DFT results

Compound, System, Theory, Remark, Result
the gas-phase ligand exchange Ru(EtCp)(dmpd) + AlH3 → RuH(EtCp) + AlH2(dmpd), "dmpd: 2,4-dimethylpentadienyl", PW6B95-D3(BJ)//ωB97X-D3(BJ), not checked against measurements; one step's saddle wasn't found in DFT, 298 K enthalpy of the transition structure for elementary step 1 of 2 on the singlet PES relative to infinitely separated reactants 2.0 kJ mol⁻¹
gas-phase ligand exchange Cu(Me-amd) + AlH3 → CuH + AlH2(Me-amd), "Me-amd: N,N'-dimethylacetamidinate", PBE0-D3(BJ)//ωB97X-D3(BJ), not checked against measurements, 298 K enthalpy of the transition structure for elementary step 2 of 2 on the singlet PES relative to infinitely separated reactants -232.7 kJ mol⁻¹
addition channel of the gas-phase VOCl3 + BH3 reaction leading to VH(BH2O)Cl3, -, ωB97M-V//ωB97X-D3(BJ), not checked against measurements; one step's saddle wasn't found in DFT, 298 K enthalpy of the transition structure for elementary step 2 of 2 on the singlet PES relative to infinitely separated reactants -5.6 kJ mol⁻¹
ligand-exchange reaction CpNi(allyl) + AlH3 → CpNiH + AlH2(CH2CHCH2) in the gas phase, -, r2SCAN-D4//ωB97X-D3(BJ), "not checked against measurements; part of the path wasn't followed, so the barrier may be higher", H(TS) − H(separated reactants) at 298 K for triplet step 1 of 2 -31.0 kJ mol⁻¹